Calculated properties

| crystal | functional | remark | log10 rate constant (upper bound, cm3 molecule-1 s-1, 100 °C, high-P limit) | log10 rate constant (upper bound, cm3 molecule-1 s-1, 200 °C, high-P limit) | log10 rate constant (upper bound, cm3 molecule-1 s-1, 300 °C, high-P limit) | log10 rate constant (upper bound, cm3 molecule-1 s-1, 400 °C, high-P limit) |
|---|---|---|---|---|---|---|
| ligand-exchange pathway from Rh(CH₂CHCH₂)(CO)₂ + Ga(CH₃)₃ to Rh(CH₃)(CO)₂ + Ga(CH₂CHCH₂)(CH₃)₂ in the gas phase | collision-limit rate theory on r2SCAN-D4//ωB97X-D3(BJ) | not checked against measurements; no saddle was found, and the real rate may be far lower | -30.3 | -25.5 | -22.4 | -20.2 |
| ligand-exchange pathway from GaH₂(CH₃) + BH₃ to GaH₃ + BH₂CH₃ in the gas phase | collision-limit rate theory on r2SCAN-D4//ωB97X-D3(BJ) | not checked against measurements; no saddle was found, and the real rate may be far lower; the pair may be trapped as a complex | -9.2 | -9.1 | -9.1 | -9.1 |